Calculated properties

Within r2SCAN, Sc2Pd3Zn2 in C2/m is found to have a real part of the dielectric constant at a wavelength of 633 nm of -6.0 and an imaginary dielectric function ε_2(633 nm) of 13.
Zn₂PtCa in Cmcm was studied in r2SCAN, where its real part of the dielectric constant at a wavelength of 633 nm equals -13 and its imaginary dielectric function ε_2(633 nm) equals 18.
Y₃Ca₃Ge₄ in Amm2 was studied in r2SCAN, where its real part of the dielectric constant at a wavelength of 633 nm equals 7.9 and its imaginary dielectric function ε_2(633 nm) equals 14.
LaY2ScSb4 in P2/m was studied in r²SCAN+rVV10, where its real part of the dielectric constant at a wavelength of 633 nm equals 8.3 and its imaginary dielectric function ε_2(633 nm) equals 13.